First-principles data

AM05 run on triclinic ordered Ge0.5Si0.5O2 [#1] (remark: doubtful: it includes the strain energy of another functional's geometry) finished: energy relative to the Cm ordering with 75% unlike pairs = 2.077 meV/atom